Calculated properties

[rev-vdW-DF2] CCHOH adsorbed on Ru(0001): q_ads (Bader) = -0.43 e, ΔΦ_ads at an area of 1.02 nm² per adsorbate = -0.10 eV, ω_max of the adsorbate (harmonic) = 3398 cm-1
[r²SCAN+rVV10] Me3SiNMe2/Mo(110) (clean surface), molecularly adsorbed at 0.89 per nm² (remark: at best metastable, as a reacted form is lower in r2SCAN+rVV10): adsorbate net charge from Bader analysis = -0.11 e, Φ(with adsorbate) − Φ(without adsorbate) = -1.43 eV
[r²SCAN+rVV10] SiMe3(NHSiMe3) adsorbed on dried amorphous SiO2, with strained, exposed Si and 1.4 free OH per nm², molecularly adsorbed at 0.69 per nm² (remark: one small patch, and a learned potential made the glass; the surface is metastable, as it has a lower form): adsorbate net charge from Bader analysis = 0.09 e, vacuum energy level shift on adsorption = -1.13 eV
[rev-vdW-DF2] CFO(ads) on Ir(211): q_ads (Bader) = -0.40 e, ΔΦ_ads at an area of 1.09 nm² per adsorbate = 0.25 eV, ω_max of the adsorbate (harmonic) = 1369 cm-1